With PBE+D3(BJ), we obtain for AlGaIn4S3Se3 [Cm] a distance from selenium to the closest atom in its first coordination shell of 2.647 angstrom and a distance from selenium to the furthest atom in its first coordination sphere of 2.685 angstrom.
With DFT-PBEsol, we obtain for Nb2Se8TiV [C2/m] a distance from selenium to the closest atom in its first coordination shell of 2.471 angstrom and a distance from selenium to the furthest atom in its first coordination sphere of 2.574 angstrom.
Calculations on O5PbSe2 [P21/c] with DFT (r2SCAN) yield a distance from selenium to the closest atom in its first coordination shell of 1.670 angstrom and a distance from selenium to the furthest atom in its first coordination sphere of 1.855 angstrom.
With PBE+D3(BJ), we obtain for BiSbSeTe2 [Cm] a distance from selenium to the closest atom in its first coordination shell of 2.800 angstrom and a distance from selenium to the furthest atom in its first coordination sphere of 2.898 angstrom.
Calculations on Ge7Se6Te [C2/m] (at 1.5 GPa) with DFT (r2SCAN) (remark: doubtful) yield a distance from selenium to the closest atom in its first coordination shell of 2.741 angstrom and a distance from selenium to the furthest atom in its first coordination sphere of 2.871 angstrom.
With PBE+D3(BJ), we obtain for Se2Te2TiZr [P2/m] a distance from selenium to the closest atom in its first coordination shell of 2.585 angstrom and a distance from selenium to the furthest atom in its first coordination sphere of 2.666 angstrom.
Calculations on Cl2Se3 [P21/c] with r2SCAN+D3(BJ) yield a distance from selenium to the closest atom in its first coordination shell of 2.222 angstrom and a distance from selenium to the furthest atom in its first coordination sphere of 2.516 angstrom.
Calculations on Mo2SSe3 [P2/m] with r2SCAN+D3(BJ) yield a distance from selenium to the closest atom in its first coordination shell of 2.519 angstrom and a distance from selenium to the furthest atom in its first coordination sphere of 2.534 angstrom.
Calculations on Pd2Se3Te [P21] with DFT-PBEsol yield a distance from selenium to the closest atom in its first coordination shell of 2.546 angstrom and a distance from selenium to the furthest atom in its first coordination sphere of 2.661 angstrom.
Calculations on Se [C2/m] with DFT (r2SCAN) yield a distance from selenium to the closest atom in its first coordination shell of 2.616 angstrom and a distance from selenium to the furthest atom in its first coordination sphere of 3.139 angstrom.
With DFT-PBE, we obtain for CdZnSeTe [Pm] a distance from selenium to the closest atom in its first coordination shell of 2.485 angstrom and a distance from selenium to the furthest atom in its first coordination sphere of 2.689 angstrom.
Calculations on KAg3Se2 [C2/m] with DFT-PBEsol yield a distance from selenium to the closest atom in its first coordination shell of 2.581 angstrom and a distance from selenium to the furthest atom in its first coordination sphere of 2.726 angstrom.